First-principles data

Compound & System & Theory & Remark & Ground-state Bader charge of C [e] & Bader charge on C in the core-hole state, including the charge of the hole [e] & Bader electrons gained by the adsorbate upon core-hole creation (overestimates the charge transfer) \\
\hline
a-SiO$_{2}$ with F coverage of 4.1 nm⁻² & C atom (bonded to 2 H, N and C) of intact adsorbed BuNH2, θ = 0.69 nm⁻² & r²SCAN on r²SCAN+rVV10 geometries & one small patch, and a learned potential made the glass; the surface is metastable, as it has a lower form & 0.28 & -0.78 & 0.10 \\